Simulation summary

HfK2TeO6 (space group Fm-3m) by PBEsol → energy of formation -2.20 eV per atom
zinc-blende CdO, at 3 GPa by r2SCAN → mean lattice thermal conductivity at 300 K 10.05 W/(m K), mean lattice thermal conductivity at 300 K with a single isotope of each element 10.31 W/(m K)
RePbF6 (space group R-3) by MACE-MPA-0 (machine-learned potential) → bulk modulus 19 GPa
ordered Na0.5Rb0.5TaS2 (space group P-3m1) by TPSS → energy of formation -1.15 eV per atom
TlPF6 (space group R-3m) by PBEsol → mean electronic relative permittivity 2.271, long-wavelength refractive index (mean over directions) 1.507, birefringence (extraordinary less ordinary index) 0.039
ordered AlP0.5As0.5 (space group Pmn21) by PET-OMAD-S (machine-learned potential) → bulk modulus 75 GPa
RuLa2Ca (space group R-3m) by PET-OMat-S (machine-learned potential) → volume 35.9 Å³ per atom
rutile-type ZrO2, +3% biaxial strain in the (001) plane by HSE06+BSE → binding energy of the lowest direct exciton 0.438 eV, refractive index at 589 nm with excitons 2.268 [lab value: unstrained ZrO2 (phase not stated): refractive index = 2.2 (mean index)]
Ga2AgNaTe4 (space group I-4) by HSEsol → lowest optical phonon at the zone centre (negative if imaginary) 27.02 cm⁻¹
ordered AuAlS0.5Se1.5 (space group C2) by LDA → volume 21.9 Å³ per atom
Ba2Rh2Si5Ge (space group Amm2) by PBEsol → volume 19.1 Å³ per atom
CuNiCo (space group Imm2) by r2SCAN → net moment 0.86 μB per atom
ordered CdSe0.25Te0.75 (space group Pmm2) by PBEsol → volume 32.6 Å³ per atom
ordered Ga0.375Al0.625As0.5Sb0.5 (space group R3m) by PBE0 → computed smallest direct gap 1.202 eV
AlAu2Ag (space group Cm) by PBEsol (remark: doubtful: it relaxed to a cell whose proportions differ from the given one's by over 8%) → lowest optical phonon at the zone centre (negative if imaginary) 68.20 cm⁻¹
ordered Ta1.5Nb2.5Au (space group Amm2) by PET-OMat-S (machine-learned potential) → transverse speed of sound in a polycrystal 1.704 km/s, elastic Debye temperature 218.7 K